Computed values

Compound, Case, Theory, Remark, Result
"(La, Li) co-doped rutile TiO2 (2 Ti-site La and 2 interstitial Li in 8 f.u.)", "lowest arrangement found, stress-free, space group P1, the ideal rutile cell's axes a ≤ b", r2SCAN+rVV10, not checked against measurements; the rutile cell is partly reconstructed; another form of the cell is lower in this method; undoped rutile TiO2 comes out much too soft; includes local shifts around the defects, mean Ti polar displacement along the a axis 0.031 angstrom; average polar shift of Ti in the b direction 0.029 angstrom; site-averaged Ti polar displacement δc 0.237 angstrom; polarization estimated from nominal ionic charges 26.2 μC cm⁻²
"Ba-site co-substituted BaTiO3 perovskite (1 La + 1 Na, 8-f.u. cell)", "lowest arrangement found, stress-free, space group Cm, pseudocubic axes a ≤ b ≤ c", DFT (LDA), not checked against measurements; includes local shifts around the defects, mean Ti polar displacement along the a axis 0.041 angstrom; average polar shift of Ti in the b direction 0.071 angstrom; site-averaged Ti polar displacement δc 0.071 angstrom
(110)-oriented BaTiO3/BaZrO3 perovskite superlattice, "1 and 1 cation planes in turn, stress-free, space group P4mm, pseudocubic axes a ≤ b", DFT (LDA), not checked against measurements, mean Ti polar displacement along the a axis 0.000 angstrom; average polar shift of Ti in the b direction 0.000 angstrom; site-averaged Ti polar displacement δc 0.202 angstrom
rutile TiO2 with 1 Ti replaced by Ga and 1 O by Cl in a supercell of 16 formula units, "lowest arrangement found, stress-free, space group Cm, the ideal rutile cell's axes a ≤ b", r2SCAN+rVV10, not checked against measurements; the rutile cell can't hold a distortion that may lower it; undoped rutile TiO2 comes out much too soft; includes local shifts around the defects, mean Ti polar displacement along the a axis 0.072 angstrom; average polar shift of Ti in the b direction 0.072 angstrom; site-averaged Ti polar displacement δc 0.013 angstrom
(110)-oriented SrTiO3/SrZrO3 perovskite superlattice, "3 and 1 cation planes in turn, stress-free, space group P21, pseudocubic axes a ≤ b", DFT (LDA), not checked against measurements; omits the quantum motion that keeps real SrTiO3 non-polar, mean Ti polar displacement along the a axis 0.000 angstrom; average polar shift of Ti in the b direction 0.000 angstrom; site-averaged Ti polar displacement δc 0.105 angstrom
anatase TiO2 co-doped with 1 Zn and 2 Sb on Ti sites per 16 formula units, "lowest arrangement found, stress-free, space group C2, the ideal anatase cell's axes a ≤ b", DFT (LDA), not checked against measurements; includes local shifts around the defects, mean Ti polar displacement along the a axis 0.010 angstrom; average polar shift of Ti in the b direction 0.010 angstrom; site-averaged Ti polar displacement δc 0.000 angstrom; polarization estimated from nominal ionic charges 1.7 μC cm⁻²